DFT results

bare monoclinic HfO2(-111), top Hf atom (originally bonded to 6 O) carrying 3 dmae (the surface has 3 H on its O atoms; dmae = 2-dimethylaminoethoxide), 1.31 nm² cell; r²SCAN+rVV10 (remark: a state may be metastable; crowded by its periodic images); Hf Bader charge 2.73 e; total Bader charge on the ligands -2.07 e; outward displacement of the Hf atom 0.15 Å; smallest bond length linking the hafnium atom to the surface 2.03 Å; number of bonds anchoring the hafnium atom to the surface that remain 4